When the (3-2-12) surface of Gd3Pd4 [R-3] is calculated with r²SCAN, the surface energy σ is 1.19 J/m².
When cubic MnFe3 [#221] is calculated with r²SCAN, the highest magnetic moment on any atom is 3.72 μB, the saturation magnetisation μ_0M_s is 0.71 T, the absolute spin polarisation at the Fermi level is 86 % and the FM stabilisation energy against the most favourable competing order is -23 meV per magnetic atom.